Computed values

## HfNI (hafnium nitride iodide) (R-3m, No. 166), nanosheet, 2-layer slab
PBE+D3(BJ) results
avg. NN distance rNN: 2.443 Å
out-of-plane distance between the outermost atoms: 17.34 Å
mean spacing of neighbouring layers: 10.41 Å

## 3R-NbS2 (R3m), sheet, 3 layers
r²SCAN+D3(BJ) results
avg. NN distance rNN: 2.473 Å
out-of-plane distance between the outermost atoms: 15.27 Å
mean spacing of neighbouring layers: 6.078 Å

## In (indium), thin film exposing the (001) face, roughly 12 Å in thickness, outermost In sites occupied by Ti
DFT (PBE) results
avg. NN distance rNN: 3.003 Å
out-of-plane distance between the outermost atoms: 8.302 Å
separation between a replacement atom and the closest atom in the rest of the thin film: 2.907 Å

## HfTi2N3 (10-10) (P-3m1, No. 164), film thickness 7.9 Å
DFT (PBEsol) results
avg. NN distance rNN: 2.018 Å
separation of the film's two opposite outermost atomic planes: 6.753 Å
minimum nearest-neighbour distance: 1.942 Å